When gaseous CCl2 (name: dichloromethylene) is calculated with ωB97X-D3(BJ), the Hirshfeld charge q(C) is -0.07 e and the Hirshfeld charge on each Cl atom is 0.03 e.

We ran ωB97X-D3(BJ) on gaseous SnCl2 and found that its molecular dipole moment is 3.31 D.

When a P atom (in a molecule with no bond to the surface; bonded to 3 O and C) of intact adsorbed BuPO3H2 on amorphous SiO2 with 4.1 Si-CH3 per nm² (coverage 0.69 per nm²) is calculated with HSE06 ΔSCF on r2SCAN+rVV10 geometries (remark: its lab check passed, but had no case like this; one small patch, and a learned potential made the glass), the P 2p3/2 core-electron binding energy (CEBE) from the adsorbate-free substrate's vacuum level on a scale anchored to one measured line is 138.07 eV.

When the elementary step acacH* → acac* + H* on the (10-15) surface of ruthenium (Hacac: acetylacetone (enol), acac: acetylacetonate) is calculated with rev-vdW-DF2 (remark: not checked against measurements), the reaction energy relative to isolated adsorbed species, without coadsorbate interactions is -0.61 eV.

We ran rev-vdW-DF2 with HSE06 band edges on interstitial H in rhombohedral Sb2Te3 (R-3m) (with the pure elements as reservoirs) (remark: an unsure finite-size correction; a lower state may be missing; not checked against measurements) and found that its formation energy with the Fermi level at midgap is 0.91 eV and its preferred defect charge q with the electron chemical potential at mid-gap is -1 e.

When gaseous SnCl(NH2)3 (name: triamidochlorotin) is calculated with ωB97M-V//ωB97X-D3(BJ) (remark: not checked against measurements), the vertical ionization energy is 9.99 eV, the IP_ad is 8.87 eV, the adiabatic electron affinity EA_ad is 0.81 eV and the anion VDE is 2.39 eV.

We ran DD-r2SCAN on Pt_Si in beta-Si3N4 (overall spin moment 0 μB when the defect charge is -2, 1 μB when it is -3) (remark: the spin is unsure; such values missed their lab check) and found that its structural relaxation energy of the q = -2 state from the atomic positions of the q = -3 state is 1.24 eV, its S_HR in charge state -2, from the geometry of charge state -3 is 38, its 1D effective phonon energy ħΩ, charge -2, -2/-3 CCD is 29 meV, its structural relaxation energy of the q = -3 state from the atomic positions of the q = -2 state is 1.17 eV, its S_HR in charge state -3, from the geometry of charge state -2 is 27 and its 1D effective phonon energy ħΩ, charge -3, -2/-3 CCD is 38 meV.

We ran DFT (PBEsol) on polar orthorhombic (Pca21) HfO2 with Al on 12.5% of the cation sites and compensating vacancies on 3.12% of the O sites ((001) film at 0% biaxial strain, one quasi-random Hf28Al4O62 cell, single domain, axis 1 the long one and 3 along the polarization as counted from fluorite) (remark: not checked against measurements; a more distorted form of the stress-free polar phase is lower) and found that its C11 is 254 GPa, its C22 is 349 GPa, its C33 is 334 GPa, its C23 is 111 GPa, its C13 is 62 GPa and its C12 is 101 GPa.

When a free-standing [111] nanowire (d = 1.18 nm) of cubic Mo (#229) (19 atoms per period) is calculated with PBEsol on rescaled r2SCAN geometries (remark: this method missed its lab check on elements' work functions), the work function is 4.40 eV.

We ran transition-state theory with Eckart tunneling on PBE0-D3(BJ)//ωB97X-D3(BJ) on the gas-phase reaction HN(CH3)2 + Si(NH2)(OSiH3)3 → NH3 + Si(OSiH3)3(N(CH3)2) (second reactant: a molecular model of an amino group on oxide; surface modeled: silicon oxynitride) (remark: not checked against measurements; part of the path wasn't followed, so the barrier may be higher) and found that its log10 of the bimolecular rate constant in cm³/(molecule·s) at 100 °C (high-pressure limit) is -28.0, its log10 of the bimolecular rate constant in cm³/(molecule·s) at 200 °C (high-pressure limit) is -25.7, its log10 of the bimolecular rate constant in cm³/(molecule·s) at 300 °C (high-pressure limit) is -24.1 and its log10 of the bimolecular rate constant in cm³/(molecule·s) at 400 °C (high-pressure limit) is -23.0.

We ran HSE06 on r2SCAN geometries on an In atom (bonded to 5 O at 2.06 to 2.23 Å) in InGaZnO4 in a low-density amorphous state at 5.24 g/cm³ (quenched structure 4, no defects) (remark: such values missed their lab check, which had only other elements; a learned potential made the glass) and found that its quadrupole coupling constant C_Q of ¹¹⁵In is -164 MHz.

We ran LAK on r2SCAN geometries on an O atom (bonded to 2 In, 1 Ga and 1 Zn at 1.82 to 2.36 Å) in amorphous mixed oxide of indium, gallium and zinc in the atomic proportions 2:1:2 (quenched structure 2, no defects) (remark: such values missed their lab check; a learned potential made the glass) and found that its ¹⁷O quadrupole coupling constant (C_Q) is 2.39 MHz.